Computed values

Task: estimate the r²SCAN result for L12 ScAl3.
Answer: density of states within about 0.2 eV of the Fermi level 0.301 states/eV per atom and mean Fermi velocity 7.840 10⁵ m/s

Q: What does revTPSS give for trigonal TaNbC (tantalum niobium carbide) (space group P3m1)?
A: The density of states within about 0.2 eV of the Fermi level is 0.283 states/eV per atom and the mean Fermi velocity is 3.480 10⁵ m/s.

Task: estimate the GGA-PBEsol result for trigonal W-Co-Cu compound WCoCu (space group P3112).
Answer: density of states within about 0.2 eV of the Fermi level 0.966 states/eV per atom

Task: estimate the WC result for hexagonal MnFeAs (manganese iron arsenide) (space group P-62m) ((0001) plane strained biaxially by +2%).
Answer: density of states within about 0.2 eV of the Fermi level 0.599 states/eV per atom, spin polarisation near the Fermi level -59.91 % and largest spin moment on one atom 2.844 μB
When unstrained MnFeAs (P4/nmm) is measured, the ordered moment is 3.6 μB (for Mn, neutron diffraction).

Task: estimate the GGA-PBEsol result for tetragonal Cs2AuBr4 (cesium gold bromide) (space group I4/mmm).
Answer: density of states within about 0.2 eV of the Fermi level 0.344 states/eV per atom

Task: estimate the revPBE result for cubic Na3SbTe4 (space group Pm-3m) (remark: doubtful).
Answer: density of states within about 0.2 eV of the Fermi level 0.795 states/eV per atom

Task: estimate the GGA-PBE result for cubic Mn-Fe-Co compound MnFeCo6 (space group Fm-3m) (remark: doubtful).
Answer: density of states within about 0.2 eV of the Fermi level 1.433 states/eV per atom and spin polarisation near the Fermi level -20.89 %

Task: estimate the GGA-PBEsol result for Ru4Cu3Al3 (space group C2/m).
Answer: density of states within about 0.2 eV of the Fermi level 0.781 states/eV per atom

Q: What does r²SCAN give for TiWO5 (space group Amm2)?
A: The density of states within about 0.2 eV of the Fermi level is 0.052 states/eV per atom.

Q: What does r²SCAN give for Ti2SeS (space group Pmm2) (+1.2% biaxial strain in the (010) plane) (remark: doubtful)?
A: The density of states within about 0.2 eV of the Fermi level is 0.165 states/eV per atom.

Q: What does r²SCAN give for tetragonal Co-Ni-Al compound CoNiAl2 (space group P4/mmm)?
A: The density of states within about 0.2 eV of the Fermi level is 0.346 states/eV per atom, the mean Fermi velocity is 6.525 10⁵ m/s, the spin polarisation near the Fermi level is 21.21 % and the largest spin moment on one atom is 0.774 μB.

Task: estimate the optB88-vdW result for trigonal TaWS2Se2 (space group P3m1) (+0.75% uniaxial deformation along [11-20]).
Answer: density of states within about 0.2 eV of the Fermi level 0.435 states/eV per atom

Q: What does PBE+D3(BJ) give for monoclinic AlNbP2I2 (space group P2/m)?
A: The density of states within about 0.2 eV of the Fermi level is 0.469 states/eV per atom.

Task: estimate the TPSS result for WMoN2 (space group P3m1).
Answer: density of states within about 0.2 eV of the Fermi level 0.675 states/eV per atom

Q: What does GGA-PBE give for C15 HfNi2 (space group Fd-3m)?
A: The density of states within about 0.2 eV of the Fermi level is 0.635 states/eV per atom.

Task: estimate the rVV10 result for hexagonal Hf3C2 (hafnium carbide) (space group P63/mmc).
Answer: density of states within about 0.2 eV of the Fermi level 0.278 states/eV per atom

Q: What does rev-vdW-DF2 give for monoclinic SiTeI2 (space group C2/m) (remark: doubtful)?
A: The density of states within about 0.2 eV of the Fermi level is 0.285 states/eV per atom.

Task: estimate the GGA-PBEsol result for tetragonal Ni-Ag-Cu compound NiAgCu (space group I4mm) (at a pressure of 3 GPa).
Answer: density of states within about 0.2 eV of the Fermi level 0.622 states/eV per atom and mean Fermi velocity 4.500 10⁵ m/s

Q: What does PBEsol+SOC give for hexagonal MoAs (molybdenum arsenide) (space group P63/mmc)?
A: The density of states within about 0.2 eV of the Fermi level is 0.495 states/eV per atom and the mean Fermi velocity is 5.321 10⁵ m/s.

Q: What does r²SCAN give for tetragonal VNb2CN2 (space group I4mm)?
A: The density of states within about 0.2 eV of the Fermi level is 0.478 states/eV per atom, the spin polarisation near the Fermi level is 39.72 % and the largest spin moment on one atom is 1.784 μB.

Task: estimate the r²SCAN result for A15 V3Ga (space group Pm-3n).
Answer: density of states within about 0.2 eV of the Fermi level 1.137 states/eV per atom, spin polarisation near the Fermi level -43.75 % and largest spin moment on one atom 0.502 μB

Q: What does GGA-PBEsol give for Cd3Bi2 (space group Pn-3m) (on the lattice of Cd3Sb2) (remark: doubtful)?
A: The density of states within about 0.2 eV of the Fermi level is 0.344 states/eV per atom.

Task: estimate the rev-vdW-DF2 result for rhombohedral Sn4C3Ge (space group R3m) ((0001) plane strained biaxially by +2.4%).
Answer: density of states within about 0.2 eV of the Fermi level 0.151 states/eV per atom

Q: What does r2SCAN+rVV10 give for GaGeSbSe4 (space group I-4m2)?
A: The density of states within about 0.2 eV of the Fermi level is 0.248 states/eV per atom.